Simulation summary

formula & symmetry & case & experimental value & method & result \\
\hline
InAgCa2 & Fm-3m & - & - & rev-vdW-DF2 & lowest optical phonon at the zone centre (negative if imaginary) 58.76 cm⁻¹ \\
AlKSiO4 & I-4 & +3.6% equibiaxial strain in (110) & unstrained AlKSiO4 (kalsilite, P63): refractive index = 1.54 (at 589 nm, single listed value) & r²SCAN & lowest optical phonon at the zone centre (negative if imaginary) 55.86 cm⁻¹; mean electronic relative permittivity 2.230; long-wavelength refractive index (mean over directions) 1.493 \\
Tl2Al2SSe3 & P3m1 & -1% equibiaxial strain in (0001) & - & GGA-PBEsol & lowest optical phonon at the zone centre (negative if imaginary) 30.97 cm⁻¹ \\
CdK2SiTe4 & I-42m & - & - & r²SCAN & lowest optical phonon at the zone centre (negative if imaginary) 45.34 cm⁻¹ \\
AlCuPt2 & I4/mmm & - & - & HSE & lowest optical phonon at the zone centre (negative if imaginary) 100.4 cm⁻¹ \\
AgCu3Nb6 & Amm2 & -1.5% equibiaxial strain in (010) & - & GGA-PBEsol & lowest optical phonon at the zone centre (negative if imaginary) 54.32 cm⁻¹ \\
InGaNAs & Pmn21 & -3% equibiaxial strain in (001) & - & PET-OMat-S (machine-learned potential) & lowest optical phonon at the zone centre (negative if imaginary) 62.37 cm⁻¹ \\
Zr2NTe & P63/mmc & - & - & GGA-PBEsol & lowest optical phonon at the zone centre (negative if imaginary) 86.69 cm⁻¹; resistivity from phonons at 300 K (in the basal plane) 24.70 μΩ cm; resistivity from phonons at 300 K (along c) 18.91 μΩ cm; electron-phonon coupling constant λ 0.434; electrons' mean free path at 300 K 6.686 nm \\
In2ScYN4 & P4mm & +1% equibiaxial strain in (001) & - & HISS & lowest optical phonon at the zone centre (negative if imaginary) 107.2 cm⁻¹ \\
NaH2N & P-421m & -1.5% equibiaxial strain in (001), other strain components zero & - & PET-OMat-S+D3(BJ) (machine-learned potential) & lowest optical phonon at the zone centre (negative if imaginary) 150.8 cm⁻¹ \\
In2Pd4La & I4/mmm & - & - & GGA-PBEsol & lowest optical phonon at the zone centre (negative if imaginary) 68.36 cm⁻¹; resistivity from phonons at 300 K (in the basal plane) 13.97 μΩ cm; resistivity from phonons at 300 K (along c) 16.11 μΩ cm; electron-phonon coupling constant λ 0.314; electrons' mean free path at 300 K 9.702 nm \\
Ti4Fe & I4/m & +1.6% biaxial strain in the (001) plane, other dimensions held & - & EAM (force field) & lowest optical phonon at the zone centre (negative if imaginary) 130.8 cm⁻¹ \\